DFT results

## rhombohedral Cd2O6SbTm [R3, rhombohedral]
DFT (r2SCAN) results
remark: 4f levels left out
computed minimum vertical gap between the valence and conduction bands: 2.46 eV
computed band gap with SOC: 2.45 eV
computed lowest direct bandgap including spin-orbit interaction: 2.45 eV